First-principles data

## ZnS2O6Cl2 [P-3]
r2SCAN+rVV10 results
shear modulus: 10.5 GPa
tensile modulus: 24.9 GPa
Poisson ratio (ν): 0.19
density: 2.49 g/cm^3
bulk modulus: 12.4 GPa
elastic anisotropy (universal index): 2.1

## Sr2Ir3AuGe4 [P-4m2], iridium-193 Mössbauer spectra
r2SCAN results
mean IS (vs. metallic Ir): 0.38 mm/s